hybrid DFT (HSE06) predicts that the nitrogen-titanium pair (Nᵢ–Ti_Hf) in monoclinic HfO₂ in P2₁/c, monoclinic (remark: a lower state of Ti_Hf–N_i(-4) may be missing; Ti_Hf–N_i can rearrange into a lower defect) has a net magnetic moment of the defect with charge -4 of 1 Bohr magnetons.